First-principles data

Within PBEsol, the neutral point defect V_{F} (site 1 of 2) in F6 Ge2 Pb1 [C2/m, no. 12] (36-atom cell) is found to have a total magnetic moment per cell of 1 μ_B and a maximum site-projected spin moment of 0.087 μ_B. The point defect In_{Zr} (12-fold site) in Te4 Zr5 [I4/m, no. 87] (1 in 15) was studied in PBEsol, where its DOS near E_F (about ±0.4 eV) equals 0.560 states/eV per atom. ordered Cd0.4Zn0.6Te0.3S0.1Se0.6 [Pm, no. 6] was studied in PET-OMat-S (machine-learned potential), where its v_t (polycrystal) equals 1.943 km/s and its elastic-constant Debye temperature T_D equals 214.6 K. The (010) surface of RbGaP [C2/m] (4.0 Å film) was studied in r2SCAN, where its conduction band minimum below the vacuum level equals 1.38 eV. Within HSE06, Al2TeSe4 [I4/m] is found to have a volume per atom of 26.9 A^3/atom. Within HISS+SOC, a (001) film of Sr2NF (about 13 Å thick, with Cl for the outermost F) is found to have a conduction band minimum below the vacuum level of 1.31 eV. The neutral point defect V_{Se} (next to 4 In and 2 Sn) in In1 Se4 Sn3 [P4/mmm, no. 123] (32-atom cell, from the pure elements) was studied in HSE06 (remark: doubtful: it includes the strain energy of another functional's geometry), where its ΔE_f equals 1.40 eV. Within BEEF-vdW, the point defect Au_{Mg} in C3 Mg2 [C2/m, no. 12] (1 in 16) is found to have a substitution energy E_sub of 3.21 eV. The neutral point defect N_{C} (next to 5 Hf and 1 Ta) in C3 Hf4 N2 Ta1 [Cm, no. 8] (30-atom cell) was studied in r2SCAN, where its average outward movement of the atoms coordinating the defect site equals 0.018 Å and its largest displacement magnitude among host-lattice atoms equals 0.054 Å. Within PBEsol, the (110) surface of V2FeGa [Ama2] (5.6 Å film) (remark: doubtful) is found to have a DOS near E_F (about ±0.2 eV) of 1.035 states/eV per atom, a spin polarisation of the electronic states near the Fermi level of -4.93 % and a maximum site-projected spin moment of 1.538 μ_B. A two-dimensional (2D) nanosheet of ordered TiS0.5Te1.5 [Pm, no. 6] (2 layers) was studied in HSE06+D3(BJ) (remark: doubtful), where its electron work function equals 4.86 eV. Within r2SCAN+SOC, the neutral point defect Nb_{Ti} (site 2 of 4) in C2 N2 Nb1 Ti3 [Pm, no. 6] (32-atom cell, from the pure elements) is found to have a ΔE_f of 1.29 eV. PtAu [Cmmm] was studied in r2SCAN, where its volume per atom equals 16.5 A^3/atom. A neutral Ag vacancy (next to 6 Ag and 8 Ca) in Ca4Ag3Ge [R-3m] (32-atom cell) was studied in r2SCAN, where its average outward movement of the atoms coordinating the defect site equals 0.012 Å and its largest displacement magnitude among host-lattice atoms equals 0.053 Å. beta1-Cu3Al was studied in vdW-DF3-opt1, where its DOS near E_F (about ±0.4 eV) equals 0.271 states/eV per atom. Within HSE06, the neutral point defect S_{i} in B1 S5 Y6 [C2/m, no. 12] (36-atom cell, from the pure elements) (remark: doubtful: it includes the strain energy of another functional's geometry) is found to have a ΔE_f of 1.06 eV. Within r2SCAN, the (101) surface of B2 Ta3 [P4/mbm, no. 127] (5.8 Å film) is found to have a surface energy γ of 3.82 J/m^2. MgSnSi2O6 [C2/c] was studied in HSE06, where its shortest nearest-neighbor distance equals 1.603 Å. Within r2SCAN, the neutral point defect F_{i} in cubic BaZrO3 [Pm-3m, no. 221] (40-atom cell) is found to have a largest displacement magnitude among host-lattice atoms of 0.809 Å. Within r2SCAN, the point defect Cs_{Ba} in Ba1 Cr1 S2 [P4/nmm, no. 129] (1 in 8) is found to have a substitution energy E_sub of 2.36 eV. Within PBEsol, B4 Hf3 Nb3 [Amm2, no. 38] is found to have a volume per atom of 13.2 A^3/atom. Within HISS, the (001) surface of C3 Hf2 V2 [C2/m, no. 12] (5.0 Å film) (remark: doubtful: it includes the strain energy of another functional's geometry) is found to have a surface energy γ of 2.67 J/m^2. Within PBEsol, a neutral Nb vacancy (5-fold site) in Hf2Nb2CN2 [Imm2] (35-atom cell) is found to have a DOS near E_F (about ±0.4 eV) of 0.463 states/eV per atom. The point defect Sn_{P} in CrVO4-type AlPO4 (1 in 8) was studied in PBEsol, where its substitution energy E_sub equals 6.69 eV. Within PBEsol, the (100) surface of CaPtH4 [Immm] (5.8 Å film) is found to have a theoretical direct band gap of 1.381 eV. The point defect O_{N} in ordered YSc0.5Al0.5N2 [I-4, no. 82] (25% O) was studied in rSCAN, where its total magnetic moment per cell equals 0.991 μ_B and its maximum site-projected spin moment equals 0.240 μ_B. Fr2PtTe2 [Immm] was studied in DSH, where its theoretical largest E_g near the Fermi energy equals 2.248 eV and its theoretical energy separation between the highest filled and lowest empty states equals 2.248 eV. FePt3Ni4 [Immm] was studied in EAM (force field), where its volume per atom equals 12.1 A^3/atom. The neutral point defect V_{Ag} in Ag3 In1 Zn3 [P63/m, no. 176] (28-atom cell) was studied in PBEsol, where its DOS near E_F (about ±0.4 eV) equals 0.265 states/eV per atom. A two-dimensional (2D) nanosheet of P1 S3 Zn1 [R-3, no. 148] (2 layers) was studied in HSE06+D3, where its conduction band minimum below the vacuum level equals 3.40 eV. Within PBEsol, Co1 Ni4 [R-3m, no. 166] is found to have a DOS near E_F (about ±0.4 eV) of 1.344 states/eV per atom, a spin polarisation of the electronic states near the Fermi level of -64.30 % and a maximum site-projected spin moment of 1.693 μ_B. Within r2SCAN, Ni5 Si1 [Cmmm, no. 65] (remark: doubtful; without LO-TO splitting) is found to have an ω_max(Γ) of 333 cm⁻¹.